Formula, Symmetry, Case, Theory, Remark, Result
ScTaO4, Cmmm, -, LDA, -, E_form -3.49 eV/atom
AlPS₂Te₂, C2, ε_biax = -1.5% in the (001) plane, PBE+D3(BJ), -, minimum optical phonon frequency ω_min at the Γ point (imaginary modes negative) 49.28 cm^-1
ordered In₀.₅Ga₀.₂₅Al₀.₂₅As, Pm, -, PBE, -, volume 26.4 A^3/atom
hafnium tantalum niobium carbide HfTa₂Nb₃C₆, Cm, -, PET-MAD-S 1.6 (machine-learned potential), -, Hill shear modulus 154.2 GPa; aggregate Young's modulus Y (VRH) 383.5 GPa; VRH Poisson's ratio 0.244; longitudinal wave velocity of the polycrystalline aggregate 6.478 km/s; S-wave velocity of the polycrystalline material 3.772 km/s; θ_D from elastic constants 553.9 K
Mo₃Se₅S, -, free-standing 2D crystal, GFN1-xTB (tight binding), -, calculated VBM–CBM gap 1.30 eV
magnesium zinc oxide MgZn₂O₃, Cm, ordered Cm structure with 39% unlike-atom pairs, PBE, doubtful: it includes the strain energy of another functional's geometry, energy per atom referenced to the Cm-ordered phase with 44% unlike pairs -0.413 meV/atom
silver copper cobalt oxide Ag₈Cu₃Co₂O₁₀, Cm, -, PBE+U, -, volume 14.8 A^3/atom
HfZrO4, P-4m2, -, PBEsol, without LO-TO splitting, highest-frequency Γ mode without LO–TO splitting 665 cm^-1